* methylated amorphous SiO2 (a model of SiOCH), with 2.8 Si-CH3 and 1.4 OH per nm², carrying the product of O-H* + CoCp2 → O-Co(C5H5)* + CpH, reaction Co(C5H5)* + H2 → CoH* + CpH, lateral cell area 1.45 nm², under 10 Pa of gas: transition-state theory on r2SCAN+rVV10 (remark: not checked against measurements; one patch of a glass that a learned potential made; the precursor's own reaction is doubtful; the slab may have a lower form) Arrhenius activation energy of desorption of the gaseous product (250 °C) 1.72 eV, log10 of the prefactor of desorption of the gaseous product in s⁻¹ (250 °C) 18.2, log10 of the rate constant of desorption of the gaseous product in s⁻¹ (250 °C) 1.7
* amorphous HfO₂ slab terminated by 6.7 F per nm², reaction F* + MoOCl4 → Cl* + MoOFCl3, lateral cell area 1.19 nm², under 10 Pa of gas: transition-state theory on r2SCAN+rVV10 (remark: not checked against measurements; one patch of a glass that a learned potential made; the slab has a lower form; with estimated vibrations) Arrhenius activation energy of desorption of the gaseous product (250 °C) 1.52 eV, log10 of the prefactor of desorption of the gaseous product in s⁻¹ (250 °C) 18.4, log10 of the rate constant of desorption of the gaseous product in s⁻¹ (250 °C) 3.8
* amorphous Si3N4 with 4.3 NH2 and 4.3 NH per nm², reaction N-H* + HfCl4 → N-HfCl3* + HCl at a full inhibitor layer of (3-aminopropyl)triethoxysilane (bound by APTES → SiC9H22NO3* + H*; 1.7 per nm²), less one molecule per cell,, 1.16 nm² cell, gas at 10 Pa: transition-state theory on r2SCAN+rVV10 (remark: not checked against measurements; its edge-sharing tetrahedra may be unusually reactive; one patch of a glass that a learned potential made; the separated products may be too high; the slab has a lower form; with estimated vibrations) Arrhenius activation energy of desorption of the gaseous product (250 °C) 0.66 eV, log10 of the prefactor of desorption of the gaseous product in s⁻¹ (250 °C) 15.8, log10 of the rate constant of desorption of the gaseous product in s⁻¹ (250 °C) 9.4
* clean TiN(100), reaction C3H7O* + H2 → iPrOH + H* at a full inhibitor layer of isopropanol (bound by iPrOH → C3H7O* + ½ H2; 5.0 per nm²), lateral cell area 1.78 nm², under 10 Pa of gas: transition-state theory on rev-vdW-DF2//r2SCAN+rVV10 (remark: r2SCAN+rVV10 missed its lab check on layers' densities and losses; the reference surface relaxed to a lower form) Arrhenius activation energy of desorption of the gaseous product (250 °C) 0.79 eV, log10 of the rate constant of desorption of the gaseous product in s⁻¹ (250 °C) 10.9, log10 of the reaction probability per collision (250 °C) -12.0
* hydroxylated rutile SnO₂(110) surface, terminal OH density 4.7 nm⁻² and bridging OH density 4.7 nm⁻², reaction O-H* + MoOCl4 → O-MoOCl3* + HCl, lateral cell area 1.29 nm², under 10 Pa of gas: transition-state theory on rev-vdW-DF2//r2SCAN+rVV10 (remark: not checked against measurements; a lower, reacted state exists; other bonds change too; sensitive to the slab's thickness) Arrhenius activation energy of desorption of the gaseous product (250 °C) 0.36 eV, log10 of the rate constant of desorption of the gaseous product in s⁻¹ (250 °C) 11.1
* amorphous RuO₂ film on Ru(0001) bearing 3.8 OH/nm² (model of the native oxide on Ru), reaction C4H9S* + H2O → BuSH + OH* at a full inhibitor layer of butanethiol (bound by BuSH + OH* → C4H9S* + H2O; 3.8 per nm²), lateral cell area 1.57 nm², under 10 Pa of gas: transition-state theory on r2SCAN+rVV10 (remark: this method missed its lab check on layers' densities and losses; one patch of a glass that a learned potential made) Arrhenius activation energy of desorption of the gaseous product (250 °C) 0.84 eV, log10 of the prefactor of desorption of the gaseous product in s⁻¹ (250 °C) 18.8, log10 of the rate constant of desorption of the gaseous product in s⁻¹ (250 °C) 10.7
* wurtzite CoO(0001) with 5.7 bridging OH per nm² (a model of cobalt's native oxide), reaction C2H5O* → C2H4O + H* at a full inhibitor layer of ethanol (bound by EtOH + OH* → C2H5O* + H2O; 5.7 per nm²), 1.40 nm² cell: transition-state theory on HSE06-D3(BJ)//r2SCAN+rVV10 (remark: r2SCAN+rVV10 missed its lab check on layers' densities and losses; with estimated vibrations) Arrhenius activation energy of desorption of the gaseous product (250 °C) 0.80 eV, log10 of the rate constant of desorption of the gaseous product in s⁻¹ (250 °C) 9.2
* clean copper (111) surface, reaction [C2H4S2]H* + HfCl4 → [C2H4S2]HfCl3* + HCl at a full inhibitor layer of 1,2-ethanedithiol (bound by ethanedithiol → C2H5S2* + ½ H2; 6.1 per nm²), lateral cell area 1.48 nm², under 10 Pa of gas: transition-state theory on rev-vdW-DF2//r2SCAN+rVV10 (remark: not checked against measurements; the separated products may be too high; with estimated vibrations) Arrhenius activation energy of desorption of the gaseous product (250 °C) 0.31 eV, log10 of the rate constant of desorption of the gaseous product in s⁻¹ (250 °C) 11.8